Simulation summary

hexagonal Zr2GeN (P63/mmc, hexagonal) was studied in r2SCAN, where its heat of formation equals -1.28 eV per atom.